Simulation summary

ZnCd2MgO4 [P3m1] | DFT-PBEsol | lattice constant a 3.396 Å | lattice constant c 11.21 Å
In3Se2S [Cm] | PBEsol+D3 | calculated band gap 0.33 eV
Ge5SiN8 [Pm], substitutional In on the Ge site (InGe) (site 1 of 5), 1 in 10 | DFT-PBEsol | lattice constant a 8.043 Å | lattice constant b 3.082 Å | lattice constant c 8.095 Å | mean distance from the doped site to its 4 nearest neighbours 2.038 Å | change in volume per atom 3.476 %
PbBaS2O6 [P2_1/m] | SevenNet-l3i5 (machine-learned potential) | volume 16.6 Å³ per atom
Sn3TiS8 [R-3m], neutral Ti self-interstitial (Ti_i), 24-atom cell | DFT-PBE | largest shift of a host atom 0.559 Å
hafnium ditelluride, two-dimensional crystal | DFT-PBEsol | density of states within about 0.4 eV of the Fermi level 0.225 states/eV per atom
NiAuLi2O4 [I-4m2], (100) surface plane, 4.3 Å film | DFT-r2SCAN | work function 5.50 eV
Al2W3Ti3C4 [P-3m1], neutral missing W atom (VW) (3-fold site), 48-atom cell | DFT-PBE | density of states within about 0.4 eV of the Fermi level 0.350 states/eV per atom